ωB97X-D3(BJ) run on gaseous SiHFClI, name: chlorofluoroiodosilane finished: θ_Cl-Si-I = 110 deg, θ_F-Si-H = 109 deg, θ_F-Si-I = 109 deg, θ_H-Si-I = 111 deg